With r2SCAN meta-GGA, we obtain for diffusion of interstitial Be in TaN (P-62m) (remark: not checked against measurements; may not be converged with the cell's size) a solution energy at the highest saddle (against bulk Be) of 5.95 eV. With r2SCAN meta-GGA, we obtain for diffusion of interstitial Nb in ZrB₂ (P6/mmm) (remark: not checked against measurements; may not be converged with the cell's size) a solution energy at the highest saddle (against bulk Nb) of 14.67 eV. With PBEsol on r2SCAN geometries, we obtain for diffusion of interstitial Zn in W (Pm-3n) (remark: not checked against measurements) a solution energy at the highest saddle (against bulk Zn) of 6.99 eV.